HSE06 (partly with r2SCAN force constants) + T-matrix and Boltzmann transport predicts that Be on C's site in 4H-SiC (space group P63mc) (4H polytype, quasi-cubic (k) C site, charge -2, no free-carrier scattering, 1e20 defects/cm³) (remark: the same calculation in r2SCAN missed its lab check on dopants that give free carriers; the defect's scattering is probably a little low; the change in the bonds probably reaches beyond the atoms calculated) has a lattice thermal conductivity perpendicular to the c axis at room temperature of 305 W/mK and a lattice contribution to the thermal conductivity in the c direction at room temperature of 262 W/mK.